{"compound": "HgCd2S2Te", "space_group": "Cm", "method": "PET-OMat-S (machine-learned potential)", "bulk modulus [GPa]": 44}
{"compound": "BaSiP2O8", "space_group": "C2/m", "system": "biaxially strained by -1.6% in the (001) plane", "method": "HSE06+BSE", "refractive index at 589 nm with excitons": 1.724}